Simulation summary

Formula, Symmetry, Method, V/N [Å3/atom]
hexagonal Ti2CBi, "P6_3/mmc, no. 194", r2SCAN, 15.9